First-principles data

* zinc-blende BP (F-43m, cubic): r2SCAN total magnetic moment per atom 0.00 μ_B/atom
* trigonal Ra2LuTaO6 (P-3m1, trigonal): PBE0 total magnetic moment per atom 0.00 μ_B/atom
* cubic Sc3Os4In (Im-3m, cubic): r2SCAN total magnetic moment per atom 0.17 μ_B/atom
* tetragonal Sm3Bi4 (P4/nmm, tetragonal): r2SCAN+rVV10 (remark: 4f moments left out) total magnetic moment per atom 0.00 μ_B/atom
* rhombohedral SnGeSeS (R3m, rhombohedral): HSE06+D3 total magnetic moment per atom 0.00 μ_B/atom
* WSBr (F-43m): r2SCAN+rVV10 total magnetic moment per atom 0.00 μ_B/atom
* rhombohedral NiPd2Sn4 (R-3m, rhombohedral): r2SCAN total magnetic moment per atom 0.00 μ_B/atom
* orthorhombic Ti2MnCo3Sb3 (Imm2, orthorhombic): r2SCAN (remark: the magnetic order is undecided) total magnetic moment per atom 0.33 μ_B/atom
* monoclinic Cs2Cd3SnSe6 (C2/c, monoclinic): r2SCAN+rVV10 total magnetic moment per atom 0.00 μ_B/atom
* trigonal In2GaAsSe3 (P3m1, trigonal): HSE06+D3 total magnetic moment per atom 0.00 μ_B/atom
* orthorhombic Ca2VO4 (Pbam, orthorhombic): r2SCAN+U (remark: the magnetic order is undecided) total magnetic moment per atom 0.14 μ_B/atom
* triclinic CH3NH3Na2InSi(BF4)2F6 (P1, triclinic): r2SCAN total magnetic moment per atom 0.00 μ_B/atom
* monoclinic (BF3)3(OF2)2 (C2, monoclinic): r2SCAN+rVV10 total magnetic moment per atom 0.00 μ_B/atom
* rhombohedral TlScTe2 (R-3m, rhombohedral): HSE06 total magnetic moment per atom 0.00 μ_B/atom
* Cr3Si-type Zr3Hg: r2SCAN total magnetic moment per atom 0.00 μ_B/atom
* rhombohedral LiZnTiWO6 (R3, rhombohedral): r2SCAN+rVV10 (remark: the magnetic order is undecided) total magnetic moment per atom 0.00 μ_B/atom
* Sc2TiNbCN3 (P63mc): PBEsol total magnetic moment per atom 0.00 μ_B/atom
* Sc2Be3Zn (P63/mmc): r2SCAN total magnetic moment per atom 0.00 μ_B/atom
* AgScTe2 (P3m1): r2SCAN+rVV10 total magnetic moment per atom 0.00 μ_B/atom
* trigonal Sn4SbTe7 (P-3m1, trigonal): r2SCAN+rVV10 total magnetic moment per atom 0.00 μ_B/atom
* rhombohedral Tm2O3 (R-3c, rhombohedral): HSE06 (remark: 4f moments left out) total magnetic moment per atom 0.00 μ_B/atom
* cubic Pb7GeTe8 (Fm-3m, cubic): r2SCAN+rVV10 total magnetic moment per atom 0.00 μ_B/atom
* tetragonal CdPb2O (I4/mmm, tetragonal): r2SCAN+rVV10 total magnetic moment per atom 0.00 μ_B/atom
* monoclinic Na2Li2NbO4 (P2/c, monoclinic): r2SCAN total magnetic moment per atom 0.00 μ_B/atom